With optB88-vdW, we obtain for LuYAsSb (R3m, rhombohedral) a volume of 26 Å³/atom. With PET-OMat-S (machine-learned potential), we obtain for MnAgIn2Te4 (I-42m, tetragonal) (+3% (001) biaxial strain, out-of-plane dimension fixed) an energy relative to the unstrained cell of 12.78 meV/atom and a mean in-plane stress, positive in tension of 1.805 GPa.